Calculated properties

Compound; System; Theory; Remark; E_f + E_m (lowest formation energy, long-range migration barrier), q = +1 [eV]
interstitial H in amorphous InGaZnO4 (cooled at 3 K/ps); 168-atom sample no. 5, Fermi level at the conduction band minimum, against ½H2; HSE06 (relaxed in HSE06); "a learned potential made the glass; the activation energy is too high, to judge by measurements; the highest saddle's energy is only estimated"; 0.36